Computed values

low-density non-crystalline SiO2, one HF molecule, site of lowest insertion energy in one supercell, nearest atom of the unperturbed glass 2.63 Å from its center, tightest contact H–O 1.71 Å by rev-vdW-DF2 on r2SCAN+rVV10 geometries (remark: not checked against measurements; the glass is a bond-switching model) -> solution energy E_sol (gas-phase reference, negative = bound) -0.42 eV